Computed values

We ran RPBE//rev-vdW-DF2 on BH3* decomposition to BH2* and H* on the (321) face of molybdenum carrying 1.8 acetylacetonate groups per square nanometer (1.67 nm² cell, acac: acetylacetonate) (remark: the layer has a lower arrangement that the search missed; any barrier to entering the layer is left out) and found that its energy of the transition state relative to the gas-phase reactant is -2.35 eV.

When the dissociation of adsorbed CH3CH2I into adsorbed CH2CH2I and H on PF3-precovered Ru(0001) (2.9 PF3 per nm²) (supercell area of 1.02 nm²) is calculated with RPBE//rev-vdW-DF2 (remark: any barrier to entering the layer is left out), the energy of the transition state relative to the gas-phase reactant is 0.96 eV.

We ran r2SCAN+rVV10//rev-vdW-DF2 on the reaction Rh(cod)(Cp)* → Rh(cod)* + (Cp)* on Rh(211) precovered with 7.9 O per nm² (1.78 nm² cell, cod: 1,5-cyclooctadiene) (remark: the same calculation in rev-vdW-DF2 missed its lab check on clean surfaces' barriers; the layer rearranges into a higher form than its reference, and a lower one may exist; the slab's lower magnetic state isn't used) and found that its energy of the transition state relative to the gas-phase reactant is -1.51 eV and its energy of the transition state less that on the clean surface, both relative to the gas is 1.94 eV.

When the reaction Ir(acac)(CO)2* → Ir(acac)(CO)* + CO* on Ir(211) precovered with 1.6 acac per nm² (1.82 nm² cell, acac: acetylacetonate) is calculated with optB88-vdW//rev-vdW-DF2 (remark: the same calculation in rev-vdW-DF2 missed its lab check on clean surfaces' barriers; the layer has a lower arrangement that the search missed; the layer rearranges into a higher form than its reference, and a lower one may exist; the search may have missed a lower arrangement of the layer; the top lies below the separated reactants or products), the energy of the transition state relative to the gas-phase reactant is -3.48 eV and the energy of the transition state less that on the clean surface, both relative to the gas is 0.76 eV.